DFT results

According to MACE-MPA-0 (machine-learned potential), InAl5N5Sb in Cm has a lowest zone-center optical phonon frequency (negative if imaginary) of 70.22 1/cm.
According to AM05, KHI2 in R-3m (remark: without LO-TO splitting) has an ω_max(Γ) of 868 1/cm.
At the r²SCAN+rVV10 level, Hf6RhSn2 in P-62m shows a mean density of states in a window of roughly ±0.2 eV centred on EF of 0.676 states/eV per atom.
According to TPSS, ordered Cs1.5K0.5AgAs in Pm (on the lattice of Cs3KAg2P2) (remark: doubtful) has a me* of 0.45 mₑ.
At the r2SCAN level, ordered IrGa0.2Al0.8 in P4/mmm (on the lattice of Co5GaAl4) shows a mean NN distance of 2.447 Å and an average of the 8 shortest interatomic distances from the Ir site of 2.449 Å.
According to mBEEF, Ba2Au4Zn3Ga in P-4m2 (+3% biaxial strain in the (001) plane) has a mean density of states in a window of roughly ±0.2 eV centred on EF of 0.349 states/eV per atom.
At the r2SCAN level, Ta3W13 in Amm2 (at 7.5 GPa) shows a volume per atom of 16 Å³ per atom.
At the PBEsol level, RuIn2 in Fddd shows a D_calc of 10.24 g/cm3, a mean NN distance of 2.773 Å, a cell length a of 5.173 Å, a unit-cell edge length b of 8.774 Å, a c-axis length of 9.454 Å and an average of the 10 shortest interatomic distances from the Ru site of 2.883 Å.